ordered Hf0.5Ti0.5Rh3In2 in Amm2, #38 (+1% biaxial strain parallel to (001)) was studied in r2SCAN, where its length of lattice vector a equals 6.871 Å, its b lattice parameter equals 4.427 Å, its c equals 13.01 Å, its density ρ equals 10.94 g/cm³, its mean nearest-neighbour distance equals 2.713 Å and its shortest Rh–neighbor distance in the first coordination shell equals 2.668 Å.
Within PBEsol, γ-Ba4Ta2O9 in P6_3/m, #176 (-1.2% [1-100] uniaxial strain) is found to have a theoretical minimum direct band gap of 4.088 eV.